DFT results

| Formula | System | Method | Principal ¹⁴N hyperfine value (smallest in size) [MHz] | Principal ¹⁴N hyperfine value (middle in size) [MHz] | Principal ¹⁴N hyperfine value (largest in size) [MHz] | Core-polarization part of the isotropic ¹⁴N hyperfine coupling [MHz] |
|---|---|---|---|---|---|---|
| AlN | Mg–Li defect pair (MgAl–LiAl), charge -1, spin 1, about Cs symmetry, nucleus: N with 3 Al at 1.90 to 1.91 Å and 1 Li at 2.23 Å, 3.48 Å from the atom with the most spin | HSE06 | -7.18 | -7.38 | 45.7 | -17.4 |